Computed values

compound, space group, system, method, remark, result
Zr2Mo2C3Si, P63mc, "Sc substituting for Zr (6-fold site), 25% Sc", r2SCAN, -, density of states within about 0.4 eV of the Fermi energy 0.377 states/eV per atom
ordered Ge0.875Sn0.125, "P3m1, trigonal", "neutral vacancy on the tin sublattice (V_Sn), biaxially strained by +3% in the (0001) plane, supercell of 32 atoms, tin-rich", PBEsol, -, E_f 2.2 eV
Cu, Fm-3m, "Al substituting for Cu, 1 in 27", PBEsol, -, density of states within about 0.4 eV of the Fermi energy 0.277 states/eV per atom
PbSSeSn, "P3m1, trigonal", "(11-20) face, 8.2 Å thin film", PET-OMAD-S (machine-learned potential), -, surface energy γ 0.3 J/m2
Sc2InN3, Immm, "(010) surface, 9.1 Å film", PBEsol, -, ionization potential (IP) 4.1 eV
GaGeMn, "P4/nmm, tetragonal", "manganese-site titanium (Ti_Mn), 12.5% Ti-doped", PBE, -, "unit cell dimension a 3.959 angstrom; lattice parameter c 5.980 angstrom; doped-site bond distance d_avg, averaged over the 12 nearest neighbours 2.719 angstrom; change in average atomic volume 2.569 %"
As2MnY, "P4/nmm, tetragonal", "(100) face, 5.8 Å thin film", PBE, -, surface energy γ 1.2 J/m2
ordered Mg0.5Zn0.5O, "Pmn21, orthorhombic", "neutral vacancy on the zinc sublattice (V_Zn), +0.8% biaxial strain in the (001) plane (hexagonal {0001}), 32-atom supercell, referenced to the pure elements", PET-OMat-S (machine-learned potential), -, E_f 5.7 eV
Cu7InO4, "C2/m, monoclinic", "oxygen-site nitrogen (N_O) (3-fold site), 1 of 8 replaced", PBEsol, -, substitutional energy 2.5 eV
Ge2N4Sn, "P21/m, monoclinic", -, PBEsol, -, G_VRH 54.47 GPa; Hill-averaged Young's modulus 146.8 GPa; highest Γ-point phonon frequency of the simulation cell 881.4 cm^-1; alloy formation enthalpy from the P63/m parent compounds Sn3N4 and Ge3N4 34.87 meV/atom
chalcopyrite CdGeAs2, I-42d, "(110) surface, 4.2 Å film", PBEsol+D3(BJ), -, ionization potential (IP) 5.2 eV
ScAlO3, R-3, -, r2SCAN, -, computed largest Eg near the Fermi energy 5.193 eV; computed energy of the lowest unoccupied state relative to the highest occupied state 5.193 eV
Cs2NaCoF6, R-3m, -, r2SCAN, -, V/N 17 Å³/atom
Pb2SnGeS4, Pm, -, r²SCAN+rVV10, -, computed bandgap energy 1.0 eV
Ge2NiPd, "Pmn21, orthorhombic", "(100) face, 3.5 Å thin film", r2SCAN, -, work function φ 5.0 eV
Sn3SiO8, R-3, -, r2SCAN, doubtful: it includes the strain energy of another functional's geometry, enthalpy of formation -2.0 eV/atom
Hf2Pt2Se3S5, -, sheet, PET-MAD-S 1.6+D3(BJ) (machine-learned potential), -, enthalpy of formation -1.0 eV/atom
Zn3Al2S6, R3, "Ga substituting for Zn, 1 in 9", PBE, doubtful: it includes the strain energy of another functional's geometry, substitutional energy 1.5 eV
GeSb2Se4, -, "neutral vacancy on the selenium sublattice (V_Se) (site 3 of 4) in a sheet, supercell size: 28 atoms, reference: pure elements", SevenNet-0 (machine-learned potential), doubtful: it includes the strain energy of another functional's geometry, E_f 0.9 eV
wurtzite MgSe, P63mc, "(11-20) surface, 10.6 Å film", PBE+D3(BJ), doubtful: it includes the strain energy of another functional's geometry, surface energy γ 0.6 J/m2
KAsF6, R-3, -, PET-MAD-S 1.6+D3(BJ) (machine-learned potential), -, enthalpy of formation -2.7 eV/atom
CrB-type CaSi, Cmcm, "(001) surface, 5.8 Å film", PBEsol, -, work function φ 3.5 eV
rock-salt yttrium mononitride, -, "(001) face, 4.9 Å thin film", PBE, -, mean nearest-neighbor separation 2.267 angstrom; film thickness measured between the outermost atomic centers 2.330 angstrom; minimum distance between any two atoms 2.267 angstrom
HfPtSi2, "Pmn21, orthorhombic", "(100) face, 6.2 Å thin film", PBE, -, work function φ 4.4 eV
CuFe, "R-3m, rhombohedral", "(11-20) face, 8.7 Å thin film", PBEsol, -, total magnetic moment per atom 1.3 Bohr magnetons per atom
L10 GaMn, -, "(110) face, 7.6 Å thin film", PBEsol, -, total magnetic moment per atom 1.3 Bohr magnetons per atom
ordered Mg0.5Zn0.5, -, "slab model of the (100) surface, ~8 Å slab cut parallel to the {11-20} planes of the hexagonal parent structure", PBEsol, -, density of states within about 0.2 eV of the Fermi energy 0.402 states/eV per atom
N3Nb2Ta, "R32, rhombohedral", "(10-10) face, 8.8 Å thin film", PET-MAD-S 1.6 (machine-learned potential), -, surface energy γ 3.4 J/m2
Co2GeSi, P21, -, PBE, -, V/N 12 Å³/atom
Fe2SeTe, P-6m2, "(11-20) surface, 6.0 Å film", PBE, -, surface energy γ 0.6 J/m2
ordered Ba0.5Sr0.5TiO3, "R3m, rhombohedral", "neutral vacancy on the oxygen sublattice (V_O) (6-fold site), 30-atom supercell", PBE, -, largest displacement of a host atom 0.304 angstrom
NaScNCl, "R3m, no. 160", "neutral Sc-on-Na antisite, 52-atom simulation cell", LDA, -, net spin magnetisation per cell 1.999 μB; maximum site-projected spin moment 0.629 μB